Q: What does r2SCAN+rVV10 give for rhombohedral EuSn2Br6 (R-3m)?
A: The average QTAIM atomic volume of Eu is 20.8 Å^3, the average QTAIM atomic volume of Sn is 24.1 Å^3 and the average QTAIM atomic volume of Br is 39.4 Å^3.

Q: What does r2SCAN shifted to the HSE06 gap give for monoclinic CsLiOs2O8 (C2/m)?
A: The calculated absorption onset relative to the band gap is 0.09 eV, the lowest photon energy with direct absorption coefficient α_dir ≥ 10 μm⁻¹ is 2.51 eV, the optical absorption coefficient for vertical transitions at a wavelength of 589 nm is 1.5 per μm and the ideal solar cell efficiency for a 0.5 μm thick absorber with direct absorption only is 17.4 %.

Task: estimate the r2SCAN+rVV10 shifted to the HSE06 gap result for monoclinic C6H21Cl3N2 (P21).
Answer: refractive index at 44° from [001] at a wavelength of 589 nm 1.57, index of refraction at 589 nm along a principal axis tilted 45° from a 1.59 and b-axis refractive index at 589 nm 1.63

Q: What does r2SCAN+U give for monoclinic NH4NaMnP2O7·3H2O (Cc)?
A: The average Bader charge of Na is 0.90 e, the average Bader charge of Mn is 1.62 e, the average Bader charge of P is 3.86 e, the average Bader charge of O is -1.48 e, the average Bader charge of N is -1.20 e and the average Bader charge of H is 0.58 e.

Task: estimate the DFT-r2SCAN result for tetragonal Sc5Ni2PtIn2 (P4/mbm).
Answer: mean atomic volume 19.2 Å³ per atom

Task: estimate the r2SCAN+U result for monoclinic Na2CdNiF6 (P21/c).
Answer: maximum spin moment within an atomic sphere 1.75 μ_B, mean spin-splitting energy over the uppermost 1 eV of the occupied bands 0.012 eV, average spin splitting in the lowest 1 eV of unoccupied states 0.009 eV and energy of the most stable non-altermagnetic spin configuration with respect to the most stable altermagnetic one -0.2 meV per magnetic atom

Task: estimate the r2SCAN+rVV10 result for rhombohedral In3P (R-3m) (remark: metallic, and in good metals electrons carry most of the heat).
Answer: bulk-to-shear modulus ratio 1.82, longitudinal sound velocity v_L 3.75 km s⁻¹, shear-wave speed c_s 2.11 km s⁻¹, average speed of sound 2.35 km s⁻¹, Θ_D 242 K and theoretical minimum κ_L 0.53 W/m·K

Q: What does DFT-r2SCAN give for cubic HfZrMnFe (F-43m)?
A: The Hf–Mn nearest-neighbor distance is 2.83 angstrom, the Zr–Fe nearest-neighbor distance is 2.83 angstrom and the Zr–Mn nearest-neighbor distance is 2.83 angstrom.

Task: estimate the DFT-r2SCAN result for orthorhombic MnBAsO (Pmc21).
Answer: mean atomic volume 14.8 Å³ per atom

Task: estimate the DFT-r2SCAN result for orthorhombic PtZn2 (Cmcm).
Answer: C44 47.2 GPa, C55 51.0 GPa and C66 47.3 GPa

Task: estimate the DFT-r2SCAN result for hexagonal ScNi6P4 (P-6m2).
Answer: interband contribution to ε_2 at 3 eV 14 and interband contribution to ε_2 at 5 eV 8.1

Task: estimate the DFT-r2SCAN result for monoclinic Sr2Pd2Sn3 (C2/m).
Answer: rigidity modulus 23.5 GPa, Young's modulus E 61.8 GPa, ν 0.31, ρ 6.97 g/cc, bulk modulus of elasticity 53.2 GPa and universal anisotropy 0.79

Task: estimate the DFT-r2SCAN result for trigonal LaRhPdIn (P-3m1).
Answer: average Bader charge of La 1.50 e, average Bader charge of Rh -0.94 e, average Bader charge of Pd -0.82 e and average Bader charge of In 0.27 e

Task: estimate the r2SCAN+rVV10 result for CsHgI3 (C2/m).
Answer: calculated minimum direct band gap 2.17 eV and calculated energy gap including spin-orbit interaction 1.95 eV

Q: What does r2SCAN+rVV10 give for monoclinic C14H13NO4 (Pc)?
A: The mean atomic volume is 9.1 Å³ per atom.

Q: What does DFT-r2SCAN give for tetragonal HfZr2In (P4/mmm)?
A: The hyperbolic window width is 0.00 eV and the avg. Im ε_inter for λ from 800 to 2500 nm is 49.